Simulation summary

Compound & Case & Method & Remark & Increase in s-electron count within the atomic sphere relative to the same atom without the defect \\
\hline
a-InGaZnO4 (low density, 4.75 g/cc) & In atom (with a share of the trapped electrons; neighbours O at 2.15, 2.22 and 2.36 Å; nearest metal Zn at 2.72 Å; 3.9 Å from the defect) at interstitial H (charge -1; as a hydroxyl; nearest metals Zn at 2.5 Å, Zn at 2.5 Å, Zn at 3.2 Å, Ga at 3.6 Å and In at 3.6 Å) & r2SCAN meta-GGA & a learned potential made the glass; metals trap two of the electrons, and in HSE06 such forms are almost never as stable as charge +1 & 0.24 \\